Calculated properties

gaseous BCl(NH3), name: amminechloroboron / ωB97M-V//ωB97X-D3(BJ) (remark: the ion is at best metastable) / B 2p contribution to the orbital occupied by the extra electron in the fragmented anion 93 % / RMS orbital radius r_rms of the additional electron in the fragmented negative ion 1.7 Å